- α-Al2O3 [R-3c], C on Al's site next to Ge on Al's site, charge +1, spin 1/2, about C3 symmetry, nucleus: Al with 6 O at 1.84 to 1.97 Å, 2.84 Å from the atom with the most spin, mean of 3 alike: r2SCAN on HSE06 geometries (remark: the isotropic part lacks core polarization) ²⁷Al isotropic hyperfine coupling constant 2.49 MHz, ²⁷Al dipolar hyperfine coupling b (A∥ = a_iso + 2b) 0.96 MHz
- gaseous SeOF3, name: trifluorooxoselenium: binary-encounter-Bethe (BEB) theory on G0W0 levels//ωB97X-D3(BJ) (remark: this method missed its lab check) peak electron-impact TICS 8.05 Å²
- the aqueous conversion of [Sn(NO3)(OH)(H2O)] (roughly pyramidal, with the ion at the apex, singlet, ligand bound by 2 O) to [Sn(NO3)(OH)(H2O)2] (seesaw, singlet, ligand bound by 1 O), balanced by liquid water; ligand, in any protonation state: nitrate: r2SCAN-D4/SMD//B3LYP-D4 with no outer waters (remark: not checked against measurements) ΔG⦵ at 25 °C 4.9 kJ mol⁻¹
- ceria (CeO2) [Fm-3m], Sc on Ce's site, net spin 2 μB at charge +1 and 1 μB at charge 0: DD-r2SCAN (remark: the same atoms are lower as another defect; the host itself traps this carrier about as well) transition level ε(1+/0) measured from the VBM 0.85 eV, donor ionization energy (1+/0) 2.74 eV
- α-In2Se3-type monolayer of Al2SSe2 (S-Al-Se-Al-Se from the bottom), fixed-lattice homogeneous reversal starting from fourfold metal below and sixfold above, s the path length over all atoms, polar form whose fourfold metal lies below: r2SCAN+rVV10 (remark: not checked against measurements) middle anion height relative to the mean metal height, up positive, at s = 0.35 Å 0.34 Å, middle anion height relative to the mean metal height, up positive, at s = 0.69 Å 0.31 Å, middle anion height relative to the mean metal height, up positive, at s = 1.05 Å 0.27 Å, middle anion height relative to the mean metal height, up positive, at s = 1.4 Å 0.21 Å, middle anion height relative to the mean metal height, up positive, at s = 1.75 Å 0.14 Å, middle anion height relative to the mean metal height, up positive, at s = 2.12 Å 0.06 Å
- monoclinic ZrO2 [P2_1/c], Se on the O site (Se(O)), O site in a shell of 3 Zr, mean radius 2.09 Å, charge states +3 and +2 with net moments of 1 μB and 0 μB respectively: HSE06 + one-dimensional multiphonon theory (remark: it has rearranged away from the named sites; one charge is never the lowest (negative U); the host also self-traps holes; the repulsion is overstated; depends on where the coupling is taken; such values missed their lab check badly, and real capture can be far faster) hole capture cross-section σp at room temperature via direct multiphonon emission, defect charge q = +2 before capture 2.8e-20 cm², hole capture cross-section σp at 150 K via direct multiphonon emission, defect charge q = +2 before capture 8.5e-22 cm², hole capture cross-section σp at 450 K via direct multiphonon emission, defect charge q = +2 before capture 1.5e-19 cm², Cp (300 K, direct multiphonon capture, defect charge q = +2 before capture) 1.8e-13 cm³/s, Ea(σp) near 300 K, q = +2 before capture 0.12 eV
- hydroxylated (0001) surface of wurtzite ZnO with 5.6 bridging OH groups per nm², In atom (in C4H12InN2; bonded to 2 N, and to 2 O of the surface) of the adsorbed product of the step O-H* + In(NMe2)3 → O-In(NMe2)2* + HNMe2, adsorbed at a surface density of 0.92 × 10¹⁴ per cm²: r2SCAN+rVV10 (remark: the slab has an unscreened polarization field; the product may have lower forms) smallest bond length d(In–N) 2.06 Å, largest bond length d(In–N) 2.26 Å, shortest In–O bond length to the surface 1.98 Å, longest adsorbate–surface In–O bond 2.13 Å, vertical position with respect to the top non-H surface atom prior to adsorption 1.6 Å
- adsorbed N2 on bare Ta(110), 0.81 intact molecules per nm²: RPBE (remark: the same calculation in r2SCAN+rVV10 missed its lab check) E_ads (negative for stable adsorption) -2.41 eV
- wurtzite GaN [P63mc], Li on Ga's site next to Mg on Ga's site, charge -1, C1 but nearly Cs symmetry, local vibrational mode: the 3rd highest of 5, mostly of atoms other than the defect's Li, in a phonon gap: r²SCAN mode kinetic energy fraction on N at 2.17 Å from the defect's Li 0.50, mode KE fraction on one nearby Mg 0.24, fractional contribution of the defect's lithium atom to the kinetic energy of the mode 0.06, mode kinetic energy fraction on N at 1.95 Å from the defect's Li 0.03
- non-crystalline In–Ga–Zn oxide with [In]:[Ga]:[Zn] = 2:1:1, O atom (neighbours Ga at 1.93 Å (which has 4 O), Zn at 1.95 Å (4 O), In at 2.14 Å (6 O); 2.53 Å from the defect) at an O vacancy holding one H (charge -1; as H on metal; the missing O was bonded to 1 In, 1 Ga and 1 Zn; nearest metals Zn at 1.5 Å, Ga at 1.8 Å, In at 2.0 Å, Ga at 2.7 Å and Zn at 3.5 Å): HSE06 on r2SCAN geometries (remark: such values missed their lab check; a learned potential made the glass; the structure isn't a minimum in HSE06; it may ionize in a larger cell; metals trap two of the electrons, and in HSE06 such forms are almost never as stable as charge +1) ¹⁷O quadrupole coupling constant (C_Q) 4.38 MHz, asymmetry parameter of the nuclear quadrupole interaction 0.30
- tetragonal TiPbO3 [P4mm], Co interstitial (Co(i)), each chemical potential set to the energy per atom of the pure element: HSE06 (remark: a lower state may be missing; a hybrid suits this metal reservoir poorly; not checked against measurements) formation energy (EF = Eg/2) 0.42 eV, defect formation energy at the valence band maximum (q = 0) 2.34 eV
- amorphous In-Ga-Zn oxide (In:Ga:Zn = 1:4:1), H atom (of a hydroxyl; nearest O at 0.969 and 2.32 Å; its O has Ga at 2.08 Å (which has 6 O), In at 2.11 Å (5 O), In at 2.46 Å (5 O)) at interstitial H (charge -1; as a hydroxyl; nearest metals In at 2.4 Å, Ga at 2.5 Å, Ga at 2.7 Å, In at 2.8 Å and In at 2.8 Å): LAK on r2SCAN geometries (remark: such values missed their lab check, which had only other elements; a learned potential made the glass; metals trap two of the electrons, and in HSE06 such forms are almost never as stable as charge +1; includes a lasting rearrangement of the glass) nuclear quadrupole coupling constant C_Q of ²H 0.286 MHz, asymmetry parameter of the nuclear quadrupole interaction 0.05
- non-crystalline In–Ga–Zn oxide with [In]:[Ga]:[Zn] = 1:1:4, In atom (bonded to 6 O at 2.10 to 2.46 Å), quenched structure 5, no defects: r2SCAN with semicore states (remark: such values missed their lab check, which had only other elements; a learned potential made the glass) ¹¹⁵In quadrupolar coupling constant C_Q 222 MHz
- isolated Mo atom adsorbed on the basal plane of single-layer 1T-SnS2: transition-state theory on rev-vdW-DF2 with r2SCAN+rVV10's prefactor (remark: the same calculation in r2SCAN+rVV10 missed its lab check on barriers) surface-diffusion hop rate per path, lowest-barrier direction, 25 °C 1.2e-10 s⁻¹, surface-diffusion hop rate per path, lowest-barrier direction, 100 °C 5e-06 s⁻¹, surface-diffusion hop rate per path, lowest-barrier direction, 250 °C 0.91 s⁻¹, surface-diffusion hop rate per path, lowest-barrier direction, 400 °C 760 s⁻¹
- bare Cu(110), N atom (in NH2; bonded to 2 H, and to 2 Cu of the surface; one of 2 alike) of the adsorbed product of the step N2H4 → NH2* + NH2* (N2H4 dissociates at its N-N bond), coverage 0.93 per nm²: PBEsol ΔSCF on r2SCAN+rVV10 geometries (remark: the product may have lower forms) BE(N 1s) relative to the Fermi edge with single-line experimental calibration 397.80 eV
- NH3 on the hfac-covered Rh(211) surface (1.7 hfac nm⁻²), 1.78 nm² cell, hfac: hexafluoroacetylacetonate: rev-vdW-DF2 (remark: the layer has a lower arrangement that the search missed; the search may have missed a lower arrangement of the layer) shortest N–Rh bond length between adsorbate and surface 2.13 Å, maximum N-H bond length within the adsorbate 1.03 Å